Simulation summary

TiFeCoSi (P4₂22) by DFT-PBEsol → formation energy from the elements -0.6 eV/atom
Na9PTe3 (Pm-3m) by PBEsol+D3(BJ) → formation energy from the elements -0.8 eV/atom
ScInO₃ (R3̄) by AM05 → formation energy from the elements -2.5 eV/atom
AuSn₂Bi (P4/mmm) by DFT-PBEsol → formation energy from the elements 0.0 eV/atom
PSnF7 (P-1) by r2SCAN+rVV10+SOC → formation energy from the elements -2.7 eV/atom
Sn2MgO3 (Pmn21) by DFT (LDA) (remark: doubtful: it includes the strain energy of another functional's geometry) → formation energy from the elements -1.7 eV/atom
Ti₂IrCo (R3̄m) by BLYP (remark: doubtful: it includes the strain energy of another functional's geometry) → formation energy from the elements -0.7 eV/atom
Mn₂AgSnS₄ (I4̄) by DFT (LDA) (remark: doubtful: it includes the strain energy of another functional's geometry) → formation energy from the elements -0.3 eV/atom
KBaHgBi (F-43m) by WC → formation energy from the elements -0.6 eV/atom
Sr2MgGa3 (Cm) by DFT-PBEsol → formation energy from the elements -0.4 eV/atom
V₂Re₂Mo₃ (C2/m) by DFT-r2SCAN → formation energy from the elements -0.2 eV/atom
MoSn₃S₆Se₂ (Pm) by DFT (LDA) (remark: doubtful: it includes the strain energy of another functional's geometry) → formation energy from the elements -0.6 eV/atom
Y₈Te₃ (R3̄m) by DFT-PBEsol → formation energy from the elements -0.6 eV/atom
K₂GeCl₆ (I4/m) by DFT-r2SCAN → formation energy from the elements -1.6 eV/atom
ordered CaZn₂Al₀.₅Ga₁.₅ (C222) by PET-OMat-S (machine-learned potential) → formation energy from the elements -0.3 eV/atom
CaLaPd₂As₂ (P3̄m1) by MS-PBEl → formation energy from the elements -1.2 eV/atom
Ti₂MoCo₆Ni₃ (R3m) by DFT-r2SCAN → formation energy from the elements -0.1 eV/atom
V₂PdCu (P4/mmm) by DFT-r2SCAN → formation energy from the elements -0.1 eV/atom
Nb₈Si (I4/mmm) by MACE-MPA-0 (machine-learned potential) → formation energy from the elements -0.1 eV/atom
MgHg2ZnTe4 (R3m) by MACE-MPA-0 (machine-learned potential) → formation energy from the elements -0.4 eV/atom
Co₃Au₃In₂ (Pm) by BEEF-vdW (remark: doubtful: it includes the strain energy of another functional's geometry) → formation energy from the elements 0.2 eV/atom
Pd₈CoCuIn₆ (I4/mmm) by DFT-r2SCAN → formation energy from the elements -0.4 eV/atom
Sr4In2Cu6Sn3Ge5 (Fmm2) by DFT-HSE06 → formation energy from the elements -0.4 eV/atom
RhCo3Ni2Cu6 (I4/mmm) by DFT (LDA) (remark: doubtful: it includes the strain energy of another functional's geometry) → formation energy from the elements 0.2 eV/atom